Computed values

LAK ΔSCF on r2SCAN geometries run on amorphous InGaZnO4, O atom (of a hydroxyl; neighbours Ga at 1.97 Å (which has 5 O), In at 2.15 Å (6 O); H at 0.975 Å; 0.98 Å from the defect) at interstitial H (charge -1; as a hydroxyl; nearest metals Zn at 2.2 Å, Zn at 2.3 Å, Ga at 2.4 Å, In at 2.7 Å and In at 3.0 Å) (remark: a learned potential made the glass; it may ionize in a larger cell; metals trap two of the electrons, and in HSE06 such forms are almost never as stable as charge +1; includes a lasting rearrangement of the glass; without the cell's charged background, about 0.2 eV higher per unit of positive charge) finished: core-level O 1s binding-energy shift (relative to its element's mean in the defect-free film) = 1.53 eV